Computed values

transition-state theory on ωB97M-V//PBE0-D3(BJ) run on gas-phase reaction Si(iPr)F3 → SiHF3 + propene (remark: not checked against measurements) finished: log10 k∞ (s⁻¹) at 200 °C = -25.5, log10 k∞ (s⁻¹) at 300 °C = -18.7, log10 k∞ (s⁻¹) at 400 °C = -14.0
PBEsol + Boltzmann transport with a constant relaxation time run on Ca5Hg3 (I4/mcm), r2SCAN-relaxed structure (remark: the same calculation in r2SCAN missed its lab check on Hall coefficients for a constant mean free path) finished: ordinary Hall effect (OHE) coefficient in a weak a-axis magnetic field at 295 K (negative for electrons) = -0.210 ×10⁻¹⁰ m³/C, low-field ordinary Hall coeff. (295 K, B ∥ c, n-type negative) = -1.80 ×10⁻¹⁰ m³/C, orientation-averaged normal Hall coefficient at 295 K (low field, negative for n-type conduction) = -0.741 ×10⁻¹⁰ m³/C
LAK on r2SCAN geometries run on a-InGaO (In:Ga = 2:1), O atom (neighbours In at 2.10 Å (which has 5 O), In at 2.12 Å (3 O), In at 2.21 Å (5 O), In at 2.37 Å (5 O); 4.89 Å from the defect) at an O vacancy holding one H (charge 0; as H on metal; the missing O was bonded to 2 In and 1 Ga; nearest metals Ga at 1.9 Å, In at 2.2 Å, In at 2.3 Å, In at 3.4 Å and In at 3.5 Å) (remark: not checked against measurements; a learned potential made the glass; this form is never the stable one in HSE06) finished: Fermi contact coupling A_iso of ¹⁷O = -69.0 MHz, ¹⁷O HFC tensor principal value of least magnitude = -56.0 MHz, oxygen-17 principal hyperfine parameter A of intermediate magnitude = -56.0 MHz, principal value of A(¹⁷O) with the largest magnitude = -96.0 MHz
optB88-vdW//r2SCAN+rVV10 run on bare Mo(110) surface, reaction MoO2Cl2 → MoO2Cl* + Cl* at a full inhibitor layer of methoxytrimethylsilane (bound by SiMe3(OMe) → SiC4H11O* + ½ H2; 2.6 per nm²), 1.54 nm² of surface per supercell (remark: not checked against measurements) finished: ΔE, separated reactants → adsorbed products = -4.55 eV
PBEsol on rescaled r2SCAN geometries run on ruthenium metal (P63/mmc), unsupported 0.7-nm-thick nanosheet with (10-10) faces, made, 6 atomic layers thick, both surfaces Ru-terminated and cut 0.78 Å above the subsurface layer, ordered Cl overlayer of 8.7 atoms nm⁻² on top, T = 300 K, current in the [1-210] direction (remark: not checked against measurements; functionals differ widely on its moments; the adsorbed atoms are so close that they probably repel and overlap) finished: ballistic conductance per unit width at E − E_F = -0.2 eV = 13.0 G₀/nm, ballistic conductance per unit width at E − E_F = -0.1 eV = 13.6 G₀/nm, ballistic conductance per unit width at E − E_F = +0.1 eV = 11.7 G₀/nm, ballistic conductance per unit width at E − E_F = +0.2 eV = 10.9 G₀/nm
HSE06 on r2SCAN geometries run on amorphous Ga-Zn oxide (Ga:Zn = 1:2), O atom (bonded to 4 Zn; 3.19 Å from the defect) at interstitial H (charge +1; as a hydroxyl; nearest metals Zn at 2.5 Å, Zn at 2.7 Å, Zn at 2.8 Å, Ga at 2.8 Å and Ga at 3.1 Å) (remark: such values missed their lab check; a learned potential made the glass; includes a lasting rearrangement of the glass) finished: ¹⁷O quadrupole coupling constant (C_Q) = 2.82 MHz
rev-vdW-DF2 with HSE06 band edges run on hexagonal cadmium selenide, bromine incorporated on the selenium sublattice, μ_i = μ_i(pure element) for every species (remark: not checked against measurements) finished: energy of defect formation with the Fermi level at the gap centre = -0.39 eV, equilibrium charge state for a mid-gap Fermi level = 1 e
HSE06 (relaxed in HSE06) run on fluorine substituting for oxygen in amorphous indium gallium zinc oxide (In:Ga:Zn = 2:2:1), site: O, original coordination: 2 Zn (1.98, 1.99 Å) + 2 In (2.13, 2.33 Å), Fermi level: CBM, reference states: ½F2 and ½O2 (remark: a learned potential made the glass; not checked against measurements; one site in one model) finished: E^f (q = +1) = -0.99 eV, E^f (q = -1) = -0.43 eV
DD-r2SCAN run on α-quartz silicon dioxide (P3221), phosphorus incorporated on the oxygen sublattice, M_tot = 1 μ_B at q = +2, M_tot = 2 μ_B at q = +1, metastable state at q = +1 (remark: it has rearranged away from the named sites) finished: (+1/+2) double donor level above the valence band = 3.79 eV, (+1/+2) double donor level below the conduction band = 6.79 eV
r2SCAN+rVV10 run on wurtzite Al0.67Sc0.33N co-doped with Be on 8.33% of cation sites and O on 8.33% of anion sites, zero external stress, random alloy modelled by one Al28Sc16Be4N44O4 SQS finished: stiffened longitudinal acoustic velocity along c = 8.54 km s⁻¹
HSE06 on r2SCAN geometries run on amorphous In-Zn oxide (In:Zn = 1:1), Zn atom (bonded to 4 O; 3.64 Å from the defect) at an O vacancy (charge 0; the missing O was bonded to 2 In and 1 Zn; nearest metals Zn at 1.7 Å, In at 1.7 Å, In at 2.1 Å, In at 3.2 Å and In at 3.4 Å) (remark: such values missed their lab check; a learned potential made the glass) finished: nuclear quadrupole coupling constant C_Q of ⁶⁷Zn = -16.3 MHz
HSE06-D3//r2SCAN+rVV10 run on RuCp2 adsorbed on hydroxylated bixbyite In2O3(111), with 3.4 bridging OH per nm², adsorbed without dissociation, 0.56/nm² (remark: not checked against measurements) finished: adsorption energy, negative when adsorption is favourable = -1.02 eV
r2SCAN run on Zn substituting for Al at the Σ3 (112)[1-10] symmetric tilt grain boundary in NiAl with the CsCl structure, substitutional at an Al site 3.6 Å from the GB plane, one solute per 0.80 nm² (remark: not checked against measurements) finished: energy change on moving the solute from a substitutional site in bulk NiAl to the segregation site = 0.01 eV
HSE06 run on alpha-aluminum oxide (R-3c), antimony incorporated on the aluminum sublattice, charge -3, spin 1/2, about C1 symmetry, nucleus: O with 4 Al at 1.86 to 2.06 Å, 2.92 Å from the atom with the most spin (remark: this charge is never the stable one) finished: oxygen-17 hyperfine interaction tensor eigenvalue closest to zero = -34.3 MHz, oxygen-17 hyperfine interaction tensor eigenvalue with the middle absolute value = -35.1 MHz, principal component of A(¹⁷O) with the largest absolute value = -52.8 MHz, core-polarisation term of the isotropic ¹⁷O HFCC = 3.77 MHz
HSE06 run on Si(001)–HfSiO4 interface, O atom (bonded to 1 Si at 1.61 Å and 1 Hf at 1.93 Å with an angle of 169°; 0.7 Å into the amorphous HfSiO4 from the interface) in a stack (remark: one small model of the interface) finished: q_IAO(O) in the ground state = -0.81 e
HSE06 run on V_O defect in amorphous In-Ga-Zn oxide, In/Ga/Zn = 1/1/4, 5-site average, local environment of the O site: 4 Zn (remark: a learned potential made the glass; not checked against measurements; the RPA puts such levels lower in energy; some of its traps are shallow in r2SCAN, and may ionise in a larger cell) finished: (0/+2) transition level below the conduction band = -0.08 eV, (+2/0) charge transition level below the conduction band minimum, after any downhill hop in each charge state = -0.32 eV, depth of the +2/0 charge-transition level below the conduction-band minimum, same site for both charge states = 0.24 eV
PBEsol run on ZnO in the NaCl (B1) structure containing 25% strontium on the metal sites, zero external stress, random alloy modelled by one Zn36Sr12O48 SQS (remark: the same calculation in r2SCAN+rVV10 missed its lab check) finished: energy relative to the wurtzite phase = 160.3 meV per formula unit
ωB97M-V//ωB97X-D3(BJ) run on gas-phase ion-pair formation e⁻ + SnCl3(OtBu) → SnCl3⁻ + OtBu⁺ (rearranged) + e⁻ (remark: not checked against measurements) finished: E_th (thermochemical, 0 K) = 4.93 eV
ωB97X-D3(BJ) run on gaseous SiF3O, name: trifluorosiloxy radical finished: ZPE = 0.325 eV, harmonic frequency of the softest vibrational mode = 103 cm-1, highest harmonic frequency = 1025 cm-1
r2SCAN run on amorphous 3:1:2 indium-gallium-zinc oxide, H atom (neighbours Zn at 1.80 Å (which has 5 O), In at 1.90 Å (4 O); nearest O at 2.68 and 2.69 Å) at an O vacancy holding one H (charge +1; as H on metal; the missing O was bonded to 2 In and 2 Zn; nearest metals Zn at 1.8 Å, In at 2.1 Å, In at 2.5 Å, Zn at 2.6 Å and In at 3.1 Å) (remark: such values missed their lab check, which had only other elements; a learned potential made the glass) finished: ²H NMR quadrupolar coupling parameter C_Q = 0.061 MHz, EFG asymmetry parameter η = 0.08
LC-ωPBE-D3(BJ)/SMD//B3LYP-D4 with no outer waters run on the aqueous conversion of [RuO(HO2)(O2)(OH)(H2O)] (trigonal bipyramidal, triplet, ligand bound by 2 O, protonated at O) to [RuO(O2)2(H2O)3] (octahedral, triplet, ligand bound by 2 O), balanced by liquid water; ligand, in any protonation state: peroxide (remark: not checked against measurements; a ligand is largely a radical, so the oxidation state is only formal) finished: standard-state Gibbs free energy change (25 °C) = 22.0 kJ mol⁻¹
CCSD(T)//PBE0-D3(BJ) run on gas-phase reaction SnMe4 + H2O → SnMe3(OH) + CH4 (remark: not checked against measurements; the barrier from the reactants' complex may be much higher) finished: H_TS − ΣH(separated reactants) at 298 K, one step = 148.3 kJ mol⁻¹
LAK + Boltzmann transport run on Al-terminated θ-CuAl2(110) with 8.0 O atoms per nm², deposited at random and annealed, mean of 2 samples, cut with its top layer 1.35 Å above the next (Al) layer, termination variant 1, 163 Å² surface cell (remark: the same calculation in r2SCAN missed its lab check on pure metals) finished: drift-momentum loss fraction 1 − p on electron scattering (specular = 0) = 0.763, resistivity increase due to surface scattering times film thickness, per surface, for thick films, averaged over the direction of current flow = 10.25 μΩ cm nm, resistivity increase due to surface scattering times film thickness, per surface, for thick films carrying current along [001] = 10.17 μΩ cm nm, resistivity increase due to surface scattering times film thickness, per surface, for thick films carrying current along [1-10] = 10.33 μΩ cm nm
rev-vdW-DF2 run on Al(CH3CH(CH2)CH3)2 on the Al/Ir-terminated IrAl(110) surface finished: Bader net charge Q_ads = 0.66 e, work function change upon adsorption at one adsorbate per 1.02 nm² = -0.75 eV, maximum harmonic vibrational wavenumber of the adsorbate = 2985 cm-1